First-principles data

Formula, Space group, System, Method, Remark, Result
rhombohedral Co2IrSc4, "R-3m, no. 166", "neutral Ir_Sc (11-fold site), simulation box of 28 atoms", GGA-PBEsol, -, N(E) within ~0.4 eV of E_F 0.660 states/eV per atom
rhombohedral IrMg4Rh3, "R-3m, no. 166", "neutral Ir_Mg (next to 3 Ir and 5 Rh), simulation box of 32 atoms", MS0, -, N(E) within ~0.4 eV of E_F 0.623 states/eV per atom
monoclinic Ge5Si4Sn3, "Cm, no. 8", "Sb_Sn (next to 3 Ge and 1 Sn), 1/9 substitution", r²SCAN, doubtful, ΔE_sub 0.35 eV
tetragonal InLa5Se4, "I4/m, no. 87", -, r²SCAN+SOC, doubtful: it includes the strain energy of another functional's geometry, formation energy per atom -1.92 eV per atom
AlPd, -, "(110)-oriented film, approximately 10 Å thick", HSE, -, N(E) within ~0.2 eV of E_F 0.359 states/eV per atom
orthorhombic Ga3InN4, "Pmm2, no. 25", "neutral V_Ga (site 1 of 2), simulation box of 32 atoms", r²SCAN, -, mean radial shift ⟨Δr⟩ of the defect's first neighbours (negative if inward) 0.249 Å; largest displacement of a host atom 0.303 Å
monoclinic InNb2Ti2(010) surface, "C2/m, no. 12", film 11.1 angstroms in thickness, r²SCAN, -, N(E) within ~0.2 eV of E_F 1.202 states/eV per atom
GdNbO4, C2/c, "C substituting for O (3-fold site), 1 in 16", GGA-PBEsol, -, unit-cell edge length b 11.04 Å; ΔV/V (per-atom volumes) 1.522 %